DFT results

In3AlP4 in P-43m by DFT (LDA) (remark: doubtful: it includes the strain energy of another functional's geometry) → excess enthalpy over a mechanical mixture of F-43m InP and F-43m AlP 6.981 meV atom⁻¹
InAl3P4 in P-43m by DFT-PBE → excess enthalpy over a mechanical mixture of F-43m InP and F-43m AlP 13.63 meV atom⁻¹
AlInP2 in P-4m2 by PBE+D3 (remark: doubtful: it includes the strain energy of another functional's geometry) → excess enthalpy over a mechanical mixture of F-43m InP and F-43m AlP -41.52 meV atom⁻¹